DFT results

According to DFT (r2SCAN), an extra C atom in amorphous Ti47N33O20 (mean over cells, at the highest saddle of the easiest endless path) (remark: a learned potential made the glass) has a carbon–host closest-approach distance of 1.70 angstrom and a coordination of C of 5.3.